Computed values

With r²SCAN, we obtain for a single arsenic impurity atom in Co16Si15As (P1) a dissolution energy of the dopant of 0.64 eV, a dopant solution energy at the solubility limit of 1.05 eV, an impurity relaxation volume Ω_rel of 3.1 Å^3 and a vacancy–solute binding energy Eb of 0.34 eV.
With PBEsol, we obtain for a dilute Ru solute in Nb11RuSi24 (C222) a dissolution energy of the dopant of -1.23 eV, a dopant solution energy at the solubility limit of 0.61 eV, an impurity relaxation volume Ω_rel of -5.7 Å^3 and a vacancy–solute binding energy Eb of 0.31 eV.
Calculations on a single zinc impurity atom in Y16ZnSi11 (P-4) with r²SCAN yield a dissolution energy of the dopant of 0.42 eV, a dopant solution energy at the solubility limit of 0.89 eV and an impurity relaxation volume Ω_rel of 1.3 Å^3.
Calculations on a dilute Sb solute in Mo26Sb (R-3m) with r²SCAN yield a dissolution energy of the dopant of 0.59 eV, a dopant solution energy at the solubility limit of 0.59 eV, an impurity relaxation volume Ω_rel of 5.1 Å^3 and a vacancy–solute binding energy Eb of 1.61 eV.
Calculations on a single chromium impurity atom in Ta48CrSi15 (P1) with r²SCAN (remark: with the Cr on Ta) yield a dissolution energy of the dopant of 1.01 eV, a dopant solution energy at the solubility limit of 1.01 eV, an impurity relaxation volume Ω_rel of -3.5 Å^3 and a vacancy–solute binding energy Eb of 0.34 eV.
Calculations on a single antimony impurity atom in Pd11Ag24Sb (Cm) with r²SCAN (remark: with the Sb on Ag) yield a dissolution energy of the dopant of -0.34 eV, a dopant solution energy at the solubility limit of 1.17 eV, an impurity relaxation volume Ω_rel of 5.8 Å^3 and a vacancy–solute binding energy Eb of 0.62 eV.
Calculations on a single technetium impurity atom in Nb15TcC16 (Im-3m) with r²SCAN yield a dissolution energy of the dopant of 1.01 eV, a dopant solution energy at the solubility limit of 1.14 eV, an impurity relaxation volume Ω_rel of -2.1 Å^3 and a vacancy–solute binding energy Eb of 0.34 eV.
Calculations on a single tungsten impurity atom in Nb35WN18 (Cm) with r²SCAN yield a dissolution energy of the dopant of 0.90 eV, a dopant solution energy at the solubility limit of 0.90 eV, an impurity relaxation volume Ω_rel of -2.0 Å^3 and a vacancy–solute binding energy Eb of 0.43 eV.
With r²SCAN, we obtain for a dilute Cr solute in Ta11CrGe24 (C222) a dissolution energy of the dopant of 0.64 eV, a dopant solution energy at the solubility limit of 0.66 eV, an impurity relaxation volume Ω_rel of -2.2 Å^3 and a vacancy–solute binding energy Eb of 0.25 eV.